Task: estimate the r2SCAN result for NiAg2Al4 intermetallic in I4mm, no. 107 (remark: doubtful: it includes the strain energy of another functional's geometry).
Answer: formation energy -0.2 eV/atom